formula & symmetry & case & method & remark & result \\
\hline
TiPdP & - & (001)-oriented slab, about 11 Å thick (on the ordered crystal's own axes), with V for the outermost Ti & r²SCAN & - & net moment 0.41 μB/atom \\
CaMo$_{2}$O$_{4}$ & Imma & chromium substituting for molybdenum (CrMo), 1 in 8 & PBEsol+DMFT & - & largest lasting moment of a d shell in the paramagnet 2.904 μB; largest instantaneous moment of a d shell 3.039 μB \\
Rb2ZrBr6 & Fm-3m & (111) surface, 18.4 Å film & HISS & - & theoretical smallest direct gap 4.528 eV \\
Mg4NbSbAs6 & Cm & - & r²SCAN & doubtful: the gap is so narrow that the bands may be inverted & mean electron mass 0.49 m_e \\
Ni$_{2}$AuSn$_{4}$ & R$\bar{3}$m & (10$\bar{1}$1)-oriented surface, 3.6 Å film & r²SCAN+rVV10 & - & surface energy 0.99 J/m2 \\
V$_{5}$Se$_{2}$S$_{2}$ & C2/m & - & HSE06 & - & density of states within about 0.4 eV of the Fermi level 0.443 states/eV per atom \\
CdZn$_{2}$SeTe$_{2}$ & I$\bar{4}$m2 & (100)-oriented surface, 6.4 Å film & HSEsol & - & theoretical smallest direct gap 2.043 eV \\
Ca2ScAg4Ge3 & P-4m2 & - & r²SCAN & - & density of states within about 0.4 eV of the Fermi level 0.409 states/eV per atom \\
HfO$_{2}$ & - & (110)-oriented slab, about 11 Å thick, with S for the outermost O & HSE12+SOC & doubtful & ionization energy 4.09 eV \\
MgSe2 & R-3m & neutral Mg-on-Se antisite, 24-atom cell & TPSSh & doubtful & theoretical widest gap near the Fermi level 0.421 eV; theoretical gap between filled and empty levels 0.421 eV \\
V3TaNb2C6 & P-1 & - & r²SCAN & - & density of states within about 0.4 eV of the Fermi level 0.430 states/eV per atom \\
ordered PbSe$_{0.75}$Te$_{0.25}$ & Cmmm & - & r²SCAN & - & lattice constant a 8.853 Å; lattice constant b 12.55 Å; lattice constant c 4.436 Å \\